Computed values

| Compound | Case | Functional | Remark | Result |
|---|---|---|---|---|
| La-substituted polar orthorhombic HfO2 with La on 6.25% of cation sites and 1.56% of the O sites vacant to compensate it | (001) film, +3% biaxial strain, one Hf30La2O63 SQS | r²SCAN+rVV10 | not checked against measurements | mean static permittivity (at fixed strain) 26.7; static permittivity normal to the film (at fixed strain) 28.4; mean optical permittivity 4.66; static permittivity along the long axis a (at fixed strain) 21.2; static permittivity along b (at fixed strain) 30.7; static permittivity along the polar axis c (at fixed strain) 28.4 |
| monoclinic P21/c HfO2 co-doped with Gd (3.12%) and Ta (3.12%) on the cation sublattice | zero stress, one Hf30GdTaO64 special quasirandom structure (SQS) | HSE06 | - | mean static permittivity (at fixed strain) 17.3; lowest principal static permittivity (at fixed strain) 14.5; middle principal static permittivity (at fixed strain) 17.8; highest principal static permittivity (at fixed strain) 19.7 |